* an O vacancy with added H near the interface of HfO2/SiO2 on Si(001) (model 2), 1.0 Å into the amorphous SiO2 from interface 1, the upper (001) face of Si against SiO2: HSE06 (remark: one site in one model; not checked against measurements) binding energy of H relative to an interstitial H 2.7 Å into the amorphous SiO$_{2}$, E$_{F}$ at the valence-band maximum of Si (positive = bound) -0.27 eV, energy gained by binding H, relative to interstitial H 2.7 Å into a-SiO$_{2}$, for E$_{F}$ at the centre of the Si gap -0.15 eV, E$_{B}$ for H relative to H_i 2.7 Å into a-SiO$_{2}$ (E$_{F}$ at Si CBM, E$_{B}$ > 0 bound) -0.41 eV